Task: estimate the LDA result for ZnGeSe₃ (No. 148) (remark: doubtful: it relaxed to a cell whose proportions differ from the given one's by over 8%; without LO-TO splitting).
Answer: ω_max(Γ) 261 1/cm

Task: estimate the vdW-DF3-opt2 result for BaSr2MgSi2O8 (P-3m1).
Answer: volume per atom 13.2 Å³/atom

Task: estimate the SCAN result for Cs₂HgPbSe₄ (No. 82).
Answer: calculated E_g (direct) 0.675 eV

Q: What does SG4 give for SrHg₃Ga (No. 107) (+1.5% uniaxial deformation along [100])?
A: The volume per atom is 24.8 Å³/atom.